DFT results

## trigonal ordered Mg₀.₅Cd₀.₅Se [P3m1, no. 156]
HSE06@PBE results
theoretical energy band gap: 2.11 eV